Within GGA-PBEsol, $\mathrm{Pt_{Pd}}$ (site 2 of 4) in Hf-Pd-Zn compound HfPd$_9$Zn$_2$ [P4/mmm, No. 123] (1 of 36 replaced) is found to have an energy of substitution of -0.02 eV. Within r²SCAN, neutral $\mathrm{V_{Zr}}$ in hafnium zirconium carbide (Hf$_2$ZrC$_3$) [C2/m, No. 12] (24-atom simulation cell) is found to have an electronic DOS in a window of about ±0.4 eV centered on the Fermi energy of 0.318 states/eV per atom. Within BEEF-vdW, a (11$\bar{2}$0) slab of Ga$_4$AlN$_2$As$_3$ [R3m, No. 160] (film thickness 3.7 Å) is found to have an ionisation energy of 5.68 eV. Within rMS-RPBEl, Ti$_3$AsSe$_3$ [P6$_3$/m, No. 176] is found to have an electronic DOS in a window of about ±0.4 eV centered on the Fermi energy of 0.653 states/eV per atom. Within mTASK, the Zr-Pd-Au compound ZrPd$_{14}$Au [P4/mmm, No. 123] is found to have an electronic DOS in a window of about ±0.4 eV centered on the Fermi energy of 1.079 states/eV per atom. magnesium zinc selenide (MgZnSe$_2$) [Pmc2$_1$, No. 26] was studied in GGA-PBEsol, where its incompressibility equals 55 GPa. Within r²SCAN, calcium magnesium molybdenum oxide (CaMg$_3$Mo$_4$O$_{16}$) [C2, No. 5] is found to have a density of 4.575 g/cm3, an average nearest-neighbor distance of 1.868 Å, a unit-cell edge length a of 9.581 Å, a lattice constant b of 11.49 Å, a c lattice constant of 6.846 Å and a conventional unit-cell parameter β of 133.5 deg. A neutral Pt-on-Hf antisite in La2HfZrPt2 [C2/c] (24-atom cell, from the pure elements) was studied in HSE (remark: doubtful: it includes the strain energy of another functional's geometry), where its E$_{form}$ equals 0.31 eV. A (110) slab of Ca-Mg-Y-Zn compound CaMgYZn [F$\bar{4}$3m, No. 216] (film thickness 5.2 Å) was studied in HSE (remark: doubtful: it includes the strain energy of another functional's geometry), where its specific surface energy equals 0.68 J/m². $\mathrm{Ca_{Sr}}$ in strontium gold zinc germanide (Sr$_2$AuZn$_4$Ge$_3$) [C222, No. 21] (1 of 6 replaced) was studied in r2SCAN+D3(BJ)+SOC, where its electronic DOS in a window of about ±0.4 eV centered on the Fermi energy equals 0.275 states/eV per atom. $\mathrm{Pb_{Hf}}$ in hafnium zinc nitride (Hf$_3$Zn$_3$N) [Fd$\bar{3}$m, No. 227] (1 of 12 replaced) was studied in GGA-PBEsol, where its energy of substitution equals 3.32 eV. Within r²SCAN, Ba2Au5As3 [P-4m2] is found to have an electronic DOS in a window of about ±0.4 eV centered on the Fermi energy of 0.272 states/eV per atom. A (11$\bar{2}$0) slab of magnesium chromium fluoride (MgCrF$_6$) [P312, No. 149] (film thickness 4.8 Å) was studied in GGA-PBEsol, where its ionisation energy equals 7.51 eV. hafnium tin germanide (Hf$_4$SnGe) [P4/mcc, No. 124] was studied in HSE, where its electronic DOS in a window of about ±0.4 eV centered on the Fermi energy equals 0.302 states/eV per atom. A nanosheet of HfSn$_3$S$_4$Se$_4$ [Cm, No. 8] (1-layer) was studied in r2SCAN+D3(BJ), where its ionisation energy equals 6.53 eV. A (10$\bar{1}$0) slab of Sc-Pd-Zn-In compound Sc$_2$Pd$_4$ZnIn [R$\bar{3}$m, No. 166] (film thickness 5.2 Å) was studied in r²SCAN, where its average nearest-neighbor distance equals 2.621 Å, its height difference between the highest and lowest nuclei in the film equals 3.965 Å and its min. internuclear distance equals 2.520 Å. Experiment gives undoped BaAg2GeSe4 (orthorhombic, I222) a band gap of 1.57 eV. Ga substituting for Ge in BaAg2GeSe4 [I222] (1 in 4) was studied in HSE, where its computed largest energy gap near the Fermi level equals 0.929 eV and its computed HOMO-LUMO energy gap ΔE$_{HL}$ equals 0.000 eV. Within SCAN+rVV10, the Zr-Ru-In compound Zr$_2$Ru$_3$In [P4/mmm, No. 123] is found to have an electronic DOS in a window of about ±0.4 eV centered on the Fermi energy of 0.376 states/eV per atom. Neutral $\mathrm{Ba_{i}}$ in barium cobalt silicide (BaCoSi) [P4/nmm, No. 129] (24-atom simulation cell, with respect to the elemental phases) was studied in AM05 (remark: doubtful: it includes the strain energy of another functional's geometry), where its E$_{form}$ equals 2.26 eV. the Ir-Ni-Ga compound Ir$_2$Ni$_5$Ga [Fmmm, No. 69] was studied in r²SCAN, where its lowest q = 0 optical phonon frequency ν$_{opt}$ (minus sign if imaginary) equals 110.2 1/cm. Within HSE06+D3(BJ), Te$_4$AsP$_3$S$_2$ [Cm, No. 8] is found to have a ΔE$_f$ of 0.05 eV atom⁻¹. $\mathrm{Pt_{Ni}}$ in In-Ni-Bi compound InNiBi [F$\bar{4}$3m, No. 216] (1 of 8 replaced) was studied in GGA-PBEsol, where its electronic DOS in a window of about ±0.4 eV centered on the Fermi energy equals 0.456 states/eV per atom. $\mathrm{Te_{S}}$ (site 1 of 2) in Sc$_8$As$_3$SeS$_4$ [R$\bar{3}$m, No. 166] (1 of 8 replaced) was studied in r²SCAN, where its electronic DOS in a window of about ±0.4 eV centered on the Fermi energy equals 0.442 states/eV per atom. A sheet of Cu2MoSe4 [I-42m] (4 layers) was studied in optB86b-vdW, where its EA equals 4.46 eV. iridium palladium germanide (IrPdGe$_2$) [Pmn2$_1$, No. 31] was studied in r²SCAN, where its volume equals 15.8 Å³/atom. Within HSE, neutral $\mathrm{Ti_{Ir}}$ in Ti$_3$Ir$_2$CuGaAl$_2$ [Amm2, No. 38] (27-atom simulation cell) is found to have an electronic DOS in a window of about ±0.4 eV centered on the Fermi energy of 0.374 states/eV per atom. Within HSE12s, silver copper fluoride (Ag$_2$Cu$_3$F$_8$) [C2/m, No. 12] is found to have a net magnetization of 0.23 μ_B/atom. Within HLE17, Rb$_2$Cu$_2$Mn$_2$TeS$_3$ [C2, No. 5] (remark: not the ground state) is found to have a net magnetization of 1.00 μ_B/atom. A (001) slab of Rh-Pt compound RhPt$_2$ [I4$_1$/amd, No. 141] (film thickness 11.6 Å) was studied in HSE, where its electronic DOS in a window of about ±0.2 eV centered on the Fermi energy equals 1.294 states/eV per atom. Within GGA-PBEsol, the Hf-Zr-Sc-Al compound Hf$_4$Zr$_3$ScAl$_{12}$ [P1, No. 1] is found to have an electronic DOS in a window of about ±0.4 eV centered on the Fermi energy of 0.592 states/eV per atom and a ΔH$_{mix}$ relative to HfZrAl$_3$ (C2) and HfScAl$_3$ (C2) of 3.513 meV per atom. In the lab, ZrS2 (α, P-3m1) shows a formation enthalpy of -577.39 kJ/mol, or -1.9948 eV/atom (298 K). Within MACE-MPA-0+D3(BJ) (machine-learned potential), zirconium(IV) sulfide [Fd$\bar{3}$m, No. 227] is found to have a ΔE$_f$ of -1.60 eV atom⁻¹. Within HSE, Ag$_2$Cu$_2$TeO$_6$ [C2/m, No. 12] (remark: not the ground state) is found to have a maximum local spin moment of 0.758 Bohr magnetons.